Simulation summary

Ni4TiGeO8 [Immm] by r2SCAN+U => maximum local moment m_max 1.67 Bohr magnetons, magnetization 0.00 T, ferromagnetic stabilization energy relative to the lowest competing magnetic order -91 meV per magnetic atom
Ti₂NiBe₃ [R3̄m, no. 166] by r²SCAN => maximum local moment m_max 0.74 Bohr magnetons, magnetization 0.35 T, abs((N_↑ − N_↓)/(N_↑ + N_↓)) at EF 27 %, ferromagnetic stabilization energy relative to the lowest competing magnetic order 32 meV per magnetic atom
In₂V₂O₇ [Fd3̄m, no. 227] by r2SCAN+U+rVV10 => maximum local moment m_max 0.82 Bohr magnetons, magnetization 0.20 T, ferromagnetic stabilization energy relative to the lowest competing magnetic order 3 meV per magnetic atom
Ba₂Ni₂Zn [R3̄m, no. 166] by r2SCAN+rVV10 (remark: the magnetic order is undecided) => maximum local moment m_max 0.09 Bohr magnetons, magnetization 0.08 T, abs((N_↑ − N_↓)/(N_↑ + N_↓)) at EF 5 %
GdAgSb₂ [P4/nmm, no. 129] by r²SCAN (remark: the magnetic order is undecided) => maximum local moment m_max 7.09 Bohr magnetons, magnetization 0.00 T, abs((N_↑ − N_↓)/(N_↑ + N_↓)) at EF 0.00 %, ferromagnetic stabilization energy relative to the lowest competing magnetic order -6 meV per magnetic atom
GdNpTe₄ [Imm2, no. 44] by r²SCAN (remark: the magnetic order is undecided) => maximum local moment m_max 7.03 Bohr magnetons, magnetization 0.65 T, abs((N_↑ − N_↓)/(N_↑ + N_↓)) at EF 71 %, ferromagnetic stabilization energy relative to the lowest competing magnetic order 3 meV per magnetic atom
Ca₃ZnO [Cmcm, no. 63] by r²SCAN => maximum local moment m_max 0.12 Bohr magnetons, magnetization 0.00 T, abs((N_↑ − N_↓)/(N_↑ + N_↓)) at EF 25 %
Zn₉Mn₃(PO₄)₈ [P1̄, no. 2] by r2SCAN+U (remark: the magnetic order is undecided) => maximum local moment m_max 4.23 Bohr magnetons, magnetization 0.09 T, ferromagnetic stabilization energy relative to the lowest competing magnetic order -1 meV per magnetic atom